Calculated properties

With HSE06, we obtain for MnNiAl2 (space group P4/mmm) (remark: doubtful: the result may have an error that comes from the set-up or the analysis; without LO-TO splitting) a maximum zone-center phonon frequency (no LO-TO splitting) of 277 cm⁻¹.
With PET-OMat-S (machine-learned potential), we obtain for Zr4Cu4Si3Ge (space group Pm) (remark: without LO-TO splitting) a maximum zone-center phonon frequency (no LO-TO splitting) of 371 cm⁻¹.
Calculations on Pb4CdTe5 (space group Immm, No. 71) with PET-OMat-S (machine-learned potential) (remark: without LO-TO splitting) yield a maximum zone-center phonon frequency (no LO-TO splitting) of 111 cm⁻¹.
With PBEsol, we obtain for CaPdP (space group P6_3/mmc, No. 194) (remark: without LO-TO splitting) a maximum zone-center phonon frequency (no LO-TO splitting) of 346 cm⁻¹.
Calculations on CrPt12 (space group Im-3) with PBEsol (remark: not the ground state; without LO-TO splitting) yield a maximum zone-center phonon frequency (no LO-TO splitting) of 241 cm⁻¹.
Calculations on LaZrC2 (space group R-3m, No. 166) with SevenNet-l3i5 (machine-learned potential) (remark: without LO-TO splitting) yield a maximum zone-center phonon frequency (no LO-TO splitting) of 537 cm⁻¹.
Calculations on Ta5Re3 (space group P4/mmm) with PET-OMat-S (machine-learned potential) (remark: without LO-TO splitting) yield a maximum zone-center phonon frequency (no LO-TO splitting) of 205 cm⁻¹.
Calculations on AlIrNiGa (space group F-43m, No. 216) with r²SCAN (remark: without LO-TO splitting) yield a maximum zone-center phonon frequency (no LO-TO splitting) of 308 cm⁻¹.
Calculations on Au2Ag3 (space group I4/mmm, No. 139) with EAM (force field) (remark: without LO-TO splitting) yield a maximum zone-center phonon frequency (no LO-TO splitting) of 156 cm⁻¹.
Calculations on Nb4CrCN4 (space group I4mm, No. 107) with SevenNet-l3i5 (machine-learned potential) (remark: without LO-TO splitting) yield a maximum zone-center phonon frequency (no LO-TO splitting) of 656 cm⁻¹.
Calculations on Al4NP2As (space group Pm, No. 6) with r²SCAN (remark: without LO-TO splitting) yield a maximum zone-center phonon frequency (no LO-TO splitting) of 626 cm⁻¹.
Calculations on Cu9In4 (space group P-43m) (at 10 GPa) with PET-OMAD-S (machine-learned potential) (remark: without LO-TO splitting) yield a maximum zone-center phonon frequency (no LO-TO splitting) of 267 cm⁻¹.
With PET-OMAD-S (machine-learned potential), we obtain for Mg2Sn4Se5Te (space group P3m1, No. 156) (remark: without LO-TO splitting) a maximum zone-center phonon frequency (no LO-TO splitting) of 241 cm⁻¹.
Calculations on Co3Ni2 (space group R-3m, No. 166) with MACE-MPA-0 (machine-learned potential) (remark: without LO-TO splitting) yield a maximum zone-center phonon frequency (no LO-TO splitting) of 252 cm⁻¹.
With HSE06, we obtain for Ba4Ga (space group I4/m) (remark: without LO-TO splitting) a maximum zone-center phonon frequency (no LO-TO splitting) of 103 cm⁻¹.
Calculations on InAlP2 (space group P3m1) with PBEsol (remark: without LO-TO splitting) yield a maximum zone-center phonon frequency (no LO-TO splitting) of 430 cm⁻¹.
Calculations on In2Sn (space group Fm-3m, No. 225) (cell parameters taken from In2Ge) with vdW-DF-cx (remark: without LO-TO splitting) yield a maximum zone-center phonon frequency (no LO-TO splitting) of 140 cm⁻¹.
Calculations on Ti4Rh4Bi3As (space group P-43m) with PET-OMAD-S (machine-learned potential) (remark: without LO-TO splitting) yield a maximum zone-center phonon frequency (no LO-TO splitting) of 255 cm⁻¹.
Calculations on a 2D slab of Sn2SSe with PET-OMat-S (machine-learned potential) (remark: without LO-TO splitting) yield a maximum zone-center phonon frequency (no LO-TO splitting) of 266 cm⁻¹.
With PBEsol, we obtain for Ni5Pd (space group P4/mmm) (remark: without LO-TO splitting) a maximum zone-center phonon frequency (no LO-TO splitting) of 289 cm⁻¹.
With PBEsol, we obtain for Cd3Mg2S3Te2 (space group I-4m2, No. 119) (remark: without LO-TO splitting) a maximum zone-center phonon frequency (no LO-TO splitting) of 322 cm⁻¹.
Calculations on Hf2Zn3Si (space group Fmmm, No. 69) with PBEsol (remark: without LO-TO splitting) yield a maximum zone-center phonon frequency (no LO-TO splitting) of 359 cm⁻¹.
Calculations on ScSn2TaO6 (space group Fm-3m) with BEEF-vdW (remark: without LO-TO splitting) yield a maximum zone-center phonon frequency (no LO-TO splitting) of 826 cm⁻¹.
Calculations on Ba2CdIn7 (space group P-4m2, No. 115) with PET-OMAD-S (machine-learned potential) (remark: without LO-TO splitting) yield a maximum zone-center phonon frequency (no LO-TO splitting) of 163 cm⁻¹.